Simulation summary

We ran RPBE//r2SCAN+rVV10 on the reaction Zr(CH3)3* + F* + CH4(g) → Zr(CH3)4* + HF(g) at a top Zr atom (originally bonded to 6 F) on beta-ZrF<sub>4</sub> (-111) (cell area 1.80 nm²) (remark: not checked against measurements) and found that its reaction energy of the ligand's uptake is 2.53 eV.
When the reaction La* + F* + CH3OH(g) → La(OCH3)* + HF(g) at a top La atom (originally bonded to 9 F) on LaF<sub>3</sub> (0001) surface (cell area 1.33 nm²) is calculated with ωB97M-V//r2SCAN+rVV10 (remark: not checked against measurements), the reaction energy of the ligand's uptake is 0.52 eV.
We ran HSE06-D3(BJ)//r2SCAN+rVV10 on the reaction Y* + Hacnac(g) → Y(acnac)* + H* (on O) (acnac = 4-iminopent-2-en-2-olate) at a top Y atom (originally bonded to 5 O) on bare bixbyite Y2O3(111) (1.94 nm² cell) (remark: not checked against measurements; a state may be metastable) and found that its reaction energy of the ligand's uptake is -2.42 eV.
When the reaction Al* + CF3COOH(g) → Al(CF3COO)* + H* (on O) at a top Al atom (originally bonded to 3 O) on bare amorphous Al2O3 (1.11 nm² cell) is calculated with ωB97M-V//r2SCAN+rVV10 (remark: not checked against measurements; one patch of a glass that a learned potential made), the reaction energy of the ligand's uptake is -2.84 eV.
When the reaction Mg* + F* + Sn(acac)2(g) → Mg(acac)* + SnF(acac)(g) at a top Mg atom (originally bonded to 5 F) on MgF2(110) (1.58 nm² cell) is calculated with RPBE//r2SCAN+rVV10 (remark: not checked against measurements), the reaction energy of the ligand's uptake is -0.17 eV.
When the reaction Ti(hfac)3* + Hhfac(g) → Ti(hfac)4* + H* (on O) at a top Ti atom (originally bonded to 5 O) on uncovered (110) surface of TiO<sub>2</sub> in the rutile structure (cell area 1.15 nm²) is calculated with HSE06-D3(BJ)//r2SCAN+rVV10 (remark: not checked against measurements; a state may be metastable; crowded by its periodic images; sensitive to the slab's thickness), the reaction energy of the ligand's uptake is -0.10 eV.
We ran rev-vdW-DF2//r2SCAN+rVV10 on the reaction Zn(CF3COO)* + F* + CF3COOH(g) → Zn(CF3COO)2* + HF(g) at a top Zn atom (originally bonded to 4 F and 1 O) on F-terminated wurtzite ZnO(10-10) with 11.9 F/nm² (cell area 1.34 nm²) (remark: not checked against measurements; the surface is metastable, as it has a lower form) and found that its reaction energy of the ligand's uptake is -0.72 eV.
When the reaction HfBr3* + F* + SiBr4(g) → HfBr4* + SiFBr3(g) at a top Hf atom (originally bonded to 6 F) on amorphous-phase HfF<sub>4</sub> (cell area 1.39 nm²) is calculated with rev-vdW-DF2//r2SCAN+rVV10 (remark: not checked against measurements; a state may be metastable; one site of one small amorphous model), the reaction energy of the ligand's uptake is 0.35 eV.